* bare (110)-oriented niobium surface, ordered monolayer of the carboxylic acid C13H26O2 (R-COOH → RCOO* + ½ H2, R = dodecyl), 3.72 × 10¹⁴ molecules/cm², 2 per cell: rev-vdW-DF2 (remark: this kind of calculation missed its lab check; such changes were mostly too negative; a carboxylate has bent over, and binds through its carbon too) change in work function after coating (Δφ) -1.02 eV
* amorphous mixed oxide of indium, gallium and zinc in the atomic proportions 2:3:1, O atom (bonded to 1 In and 2 Ga; 3.55 Å from the defect) at interstitial H (charge +1; as a hydroxyl; nearest metals Ga at 2.4 Å, Ga at 2.5 Å, Ga at 3.2 Å, Ga at 3.2 Å and In at 3.5 Å): LAK on r2SCAN geometries (remark: such values missed their lab check; a learned potential made the glass; includes a lasting rearrangement of the glass) ¹⁷O C_Q 4.81 MHz
* near-interface oxygen vacancy in the Al2O3/As-terminated GaAs(001) stack, 2.5 Å into amorphous Al2O3 from interface 1, the upper As-terminated GaAs(001) face against Al2O3, site bonded to 3 Al: r2SCAN meta-GGA (remark: one site in one model; one charge is only metastable; a lower structure may be missing; the same calculation in HSE06 missed its lab check) +2/+1 CTL relative to the GaAs VBM -0.57 eV, +2/0 CTL relative to the GaAs VBM -0.70 eV
* amorphous In-Ga-Zn oxide (In:Ga:Zn = 1:1:2), O atom (bonded to 1 Ga and 3 Zn; to 2 Ga and 1 Zn without the defect; 2.22 Å from the defect) at an O vacancy with one H 3.7 Å away (charge -1; as H on metal; the missing O was bonded to 2 Ga and 1 Zn; the metals nearest to the vacant site are Zn at 1.4 Å, In at 1.9 Å, Zn at 2.3 Å, Ga at 3.0 Å and Zn at 3.3 Å): LAK on r2SCAN geometries (remark: such values missed their lab check; a learned potential made the glass; metals trap two of the electrons, and in HSE06 such forms are almost never as stable as charge +1) ¹⁷O C_Q 2.91 MHz